DFT results

crystal & symmetry & functional & hole mass (along a) [m_e] & hole mass (along c) [m_e] & hole mass (along b) [m_e] \\
\hline
Ba6Mn5OS15 & C2221 & r2SCAN & 0.63 & 3.0 & 22 \\